Cd2Sn2AsBiSb2 (C2, no. 5) was studied in PET-MAD-S 1.6 (machine-learned potential), where its volume equals 33.9 Å³ per atom. Within PET-OMat-S (machine-learned potential), GaAl2N3 (P-3m1, no. 164) is found to have a volume of 8.8 Å³ per atom.